According to RPBE, diffusion of the Si vacancy along the coincidence interface of Si-terminated CoSi2(111) with N-terminated wurtzite AlN(000-1) (matched at 9:13 surface cells, rotated by 13.9°, AlN strained by 0.7% and 0.7%) (remark: the same calculation in r2SCAN missed its lab check; an idealized interface) has an energy of the defect at the boundary minus that of the same defect in bulk CoSi2 of -1.79 eV.